{"formula": "In3GaSe2S2", "sg": "R3m", "case": "(0001)-plane biaxial strain: +2%, cell clamped out of plane", "xc": "HSE06+D3(BJ)", "min. optical phonon freq. at Γ (imag. as negative) [cm-1]": 21.77}
{"formula": "TiIrRhPt", "sg": "Pmmm", "case": "uniaxial [100] strain of +3%, laterally clamped", "xc": "PBEsol", "min. optical phonon freq. at Γ (imag. as negative) [cm-1]": 119.4}
{"formula": "NbWSiC3", "sg": "P3m1", "xc": "PBEsol", "min. optical phonon freq. at Γ (imag. as negative) [cm-1]": 81.58}
{"formula": "Mg4SeTe3", "sg": "Pm", "xc": "r²SCAN", "min. optical phonon freq. at Γ (imag. as negative) [cm-1]": 43.12}
{"formula": "Sr2BaCd", "sg": "P4mm", "xc": "PBEsol", "min. optical phonon freq. at Γ (imag. as negative) [cm-1]": 52.05}
{"formula": "InAl4As2P3", "sg": "R3m", "xc": "MACE-MPA-0 (machine-learned potential)", "min. optical phonon freq. at Γ (imag. as negative) [cm-1]": 49.74}
{"formula": "Sr2Se3", "sg": "I4_1md", "case": "external pressure of 4 GPa", "xc": "PET-OMat-S (machine-learned potential)", "min. optical phonon freq. at Γ (imag. as negative) [cm-1]": 40.27}
{"formula": "white tin (Sn)", "case": "uniaxial [100] strain of -3.6%, laterally clamped", "experiment": "unstrained Sn (I41/amd): electron–phonon coupling constant 0.7 (crystalline state)", "xc": "r²SCAN", "min. optical phonon freq. at Γ (imag. as negative) [cm-1]": 48.32, "electron-phonon coupling constant λ": 0.759, "conduction-electron mean free path at room temperature [nm]": 9.662}